At the r²SCAN level, Sc3Hf2AlRh6 (No. 71) (remark: doubtful: the cell and its end members may not have kept one structure) shows an energy of mixing ΔE_mix (reference states: ScHfRh2 and ScAlRh2, both in space group Fm-3m) of 16.85 meV/atom.